Simulation summary

## Ga3Al4P6As (space group R3m)
r2SCAN+rVV10 results
volume per atom: 20.6 A^3/atom